Calculated properties

We ran DFT (PBEsol) on neutral O_i in zinc(II) oxide (ZnO) (F-43m, no. 216) (32-atom supercell) and found that its max. displacement of host atoms is 0.707 angstrom.

When the C54 titanium disilicide (010) surface (4.1 Å thick layer) is calculated with AM05 (remark: doubtful: it includes the strain energy of another functional's geometry), the E_surf is 2.27 J m⁻².

When Y_Sr in distrontium cuprate (Sr2CuO3) (Immm, no. 71) (10% Y substitution) is calculated with DFT (PBE), the lattice parameter along the a axis is 3.506 angstrom, the lattice parameter b is 3.957 angstrom, the c-axis lattice parameter is 12.75 angstrom, the ⟨d⟩ from the doped site to its 7 NNs is 2.426 angstrom and the ΔV/V (per-atom volumes) is -1.414 %.

We ran DFT (PBEsol) on a neutral Co-on-Si antisite (next to 4 Co) in NiCo3Si8 (Cmmm) (24-atom cell) and found that its average displacement of first-nearest-neighbor atoms away from the defect site is -0.005 angstrom and its max. displacement of host atoms is 0.023 angstrom.